{"compound": "LaFeGa5", "space_group": "P4/mmm", "method": "r2SCAN+rVV10", "remark": "not the ground state; doubtful", "average volume per atom [A^3/atom]": 18.4}
{"compound": "Mg2AsP7", "space_group": "P1", "method": "evGW0@r2SCAN", "computed Eg^dir [eV]": 1.268}
{"compound": "Hg2ZnSeTe2", "space_group": "I-4m2", "method": "LAK", "average volume per atom [A^3/atom]": 33.1}
{"compound": "HfZr3Pd8", "space_group": "Immm", "method": "PET-OMAD-S (machine-learned potential)", "remark": "without LO-TO splitting", "highest Γ-point phonon frequency [1/cm]": 201}
{"compound": "In2AlGaTe4", "space_group": "P1", "method": "r2SCAN", "remark": "without LO-TO splitting", "highest Γ-point phonon frequency [1/cm]": 316}
{"compound": "CaMn2Sb2", "space_group": "P21/m", "method": "PBEsol", "average volume per atom [A^3/atom]": 20.8}
{"compound": "CdAg3", "space_group": "P-6m2", "method": "LDA", "density of states within about 0.2 eV of the Fermi energy [states/eV per atom]": 0.281}
{"compound": "Hf4RhZn", "space_group": "P4/mmm", "system": "+2% biaxial strain in the (001) plane", "method": "HSE06", "minimum optical phonon frequency ω_min at the Γ point (imaginary modes negative) [1/cm]": 57.56}